compound, case, theory, remark, shortest bond from adsorbate P to surface Ti [angstrom]
PH3 on an initially clean (100) surface of TiC, "non-dissociative adsorption, θ = 0.82 nm⁻²", RPBE, "at best metastable, as a reacted form is lower in r2SCAN+rVV10", 2.74